1. hexagonal Ru3Sc3BP2 (10-10) (P-62m, #189), slab thickness = 16.9 Å: DFT-r2SCAN work function 3.63 eV
2. hexagonal GaPd2Ba (11-20) (P63/mmc, #194), slab thickness = 8.8 Å: DFT-PBEsol work function 3.21 eV
3. tetragonal Co3Ti (100) (I4/mmm, #139), slab thickness = 5.3 Å: DFT-PBEsol work function 4.50 eV
4. FePtPdNi (R3m), (11-20) surface, 4.0 Å film: DFT-r2SCAN work function 4.54 eV
5. Mo2WTa, (010)-oriented slab, about 9 Å thick, orientation given in the ordered crystal's axes, with titanium in place of the outermost molybdenum: DFT (LDA) work function 4.86 eV
6. tetragonal MoHf4Ge3 (101) (I4/mcm, #140), slab thickness = 11.7 Å: OFR2 work function 3.77 eV
7. Co4PdNi (P-6m2), (11-20) surface, 7.6 Å film: WC work function 4.21 eV
8. monoclinic Zn2Mg (001) (C2/c, #15), slab thickness = 4.8 Å: DFT-PBEsol work function 3.93 eV
9. Cu4Pt, (001)-oriented slab, approximately 7 Å thick, with Co on the outermost Cu sites: DFT-r2SCAN work function 4.86 eV
10. Mn3B4 (Immm), (100) surface, 5.8 Å film: HSE03 (remark: doubtful) work function 4.37 eV
11. tetragonal Al4Pt2RhRu (110) (P4mm, #99), slab thickness = 8.7 Å: DFT-r2SCAN work function 4.83 eV
12. tetragonal Ti2Sc2Ge2N (100) (I4/mmm, #139), slab thickness = 4.0 Å: DFT (LDA) work function 3.44 eV
13. SrMgZn, (001) film, about 8 Å thick (on the ordered crystal's own axes), with Ca for the outermost Sr: LDA+U (remark: doubtful) work function 2.73 eV
14. tetragonal IrTaCa (100) (P4/nmm, #129), slab thickness = 4.5 Å: DFT-PBEsol work function 2.86 eV
15. orthorhombic PtSbSe (010) (Pmn21, #31), slab thickness = 20.7 Å: HSEsol work function 4.43 eV
16. BaSn5Te6 (C2/m), (010) surface, 6.8 Å film: DFT-PBEsol work function 4.65 eV
17. BeCu (Pm-3m), (110) surface, 15.1 Å film: TM (remark: doubtful: the cell isn't fully relaxed) work function 5.14 eV
18. tetragonal GaCu7Si2 (100) (I4/mmm, #139), slab thickness = 5.9 Å: DFT-PBEsol work function 4.65 eV
19. HfZr3N2 (Amm2), (010) surface, 11.4 Å film: DFT-r2SCAN work function 3.32 eV
20. tetragonal Zr5Mg4 (100) (I4/mmm, #139), slab thickness = 14.1 Å: DFT-r2SCAN work function 3.29 eV
21. monoclinic Ta2Ti3C4 (001) (C2/m, #12), slab thickness = 19.6 Å: vdW-DF-C09 work function 3.39 eV
22. hexagonal AuLaAs (11-20) (P63/mmc, #194), slab thickness = 8.8 Å: vdW-DF work function 3.55 eV
23. tetragonal ZnPd3Mg2 (101) (P4/mmm, #123), slab thickness = 11.4 Å: v2-sregTM work function 3.83 eV
24. hexagonal erbium (0001) (P63/mmc, #194), slab thickness = 8.6 Å: DFT-r2SCAN (remark: doubtful) work function 3.57 eV; vs expt.: Er (P63/mmc): work function 3.05 eV
25. monoclinic Pt5Rh5Nb2 (100) (C2/m, #12), slab thickness = 10.4 Å: DFT-r2SCAN work function 4.55 eV
26. tetragonal Ag3Zr2 (100) (P4/nmm, #129), slab thickness = 3.5 Å: mBEEF work function 3.74 eV
27. monoclinic Ni3Fe2Mn (110) (C2/m, #12), slab thickness = 9.3 Å: DFT-PBEsol (remark: doubtful) work function 4.27 eV
28. Ca3Bi2Sb (P63/mcm), (10-10) surface, 21.5 Å film: r2SCAN+SOC (remark: doubtful) work function 3.61 eV
29. PtSnTaS6, two-dimensional (2D) nanosheet: DFT-r2SCAN (remark: doubtful) work function 5.27 eV
30. BaPt4Si4, (100) film, about 13 Å thick (on the ordered crystal's own axes), with Pd for the outermost Pt: DFT (LDA) work function 4.04 eV
31. W3Mo2Ni (Amm2), (110) surface, 7.8 Å film: DFT-PBEsol work function 4.35 eV
32. tetragonal AlRuMo (110) (I4mm, #107), slab thickness = 10.4 Å: DFT-r2SCAN work function 4.65 eV